DFT results

amorphous Ga–Zn mixed oxide, Ga:Zn = 1:2 in at.% / r2SCAN meta-GGA (remark: a learned potential made the glass) / Ga–O bond length (mean): 1.869 Å / Zn–O bond length (mean): 1.999 Å / mean CN(Ga): 4.14 / mean CN(Zn): 4.07 / mean CN(O): 3.51
solid Ga2(C8H14BO)2(tBu)4 (C8H14BO has SMILES [O-]B1C2CCCC1CCC2), molecular crystal, space group P1, 1 formula unit per primitive cell / rev-vdW-DF2 / average length of the Ga–O bonds: 2.039 Å / average length of the Ga–C bonds: 2.031 Å / closest intermolecular H···H contact: 2.11 Å / closest intermolecular C···H contact: 2.76 Å / closest intermolecular C···C contact: 3.62 Å